rev-vdW-DF2//r2SCAN+rVV10 run on SiMe3(NHSiMe3) adsorbed on Si(100)-(2×1), with one Cl on each dimer atom, intact molecule, surface coverage 0.85 nm^-2 (remark: not checked against measurements) finished: ΔE_ads (negative means binding) = -0.46 eV
rev-vdW-DF2//r2SCAN+rVV10 run on HCHO precursor or reactant on an unpassivated α-Al2O3(0001) surface, intact molecule, surface coverage 0.73 nm^-2 finished: ΔE_ads (negative means binding) = -1.52 eV
r2SCAN+rVV10 run on ZrCl4 adsorbed on amorphous SiO2 (OSiMe3: 2.1 nm⁻², OH: 2.1 nm⁻²), intact molecule, surface coverage 0.69 nm^-2 (remark: not checked against measurements; distant slab atoms move, so it may depend on the cell's size; one small patch, and a learned potential made the glass; the surface is metastable, as it has a lower form) finished: ΔE_ads (negative means binding) = -1.40 eV
r2SCAN+rVV10 run on Ti(OiPr)4 adsorbed on bare monoclinic HfO2(-111), intact molecule, surface coverage 0.57 nm^-2 (remark: not checked against measurements) finished: ΔE_ads (negative means binding) = -3.94 eV
rev-vdW-DF2 run on BuNH2 adsorbed on Mo(110), with half a layer of O in threefold hollows (2×1), intact molecule, surface coverage 0.89 nm^-2 (remark: not checked against measurements) finished: ΔE_ads (negative means binding) = -1.46 eV